Formula & Space group & System & Functional & Remark & Result \\
\hline
Rb2AgAuBr6 & C2/m & - & HSEsol & - & volume 33.0 Å3/atom \\
CaCO3 & P3221 & gap: HSE06, wavelength: 589, thickness: 500 & r²SCAN with independent particles and HSE06's gap, where absorption reaches 1 per μm & by direct transitions alone, 0.05 eV above the indirect gap & photon energy at α = 1 × 10⁴ cm⁻¹ 7.41 eV \\